Simulation summary

With PBEsol on r2SCAN+rVV10 geometries, we obtain for a self-supporting (101)-cut sheet of tetragonal anatase (I41/amd) TiO₂ made up of 4 layers of cations (2×1 lateral supercell (A = 39 Å²), top and bottom surfaces each carrying 5 H₂O) (remark: not checked against measurements; these methods wrongly put other TiO2 phases below rutile) an energy relative to bulk rutile (P42/mnm) and isolated H₂O at 0 K of -389.2 meV per cation and a bulk energy of the corresponding polymorph with respect to rutile (P42/mnm) of -63.4 meV per cation.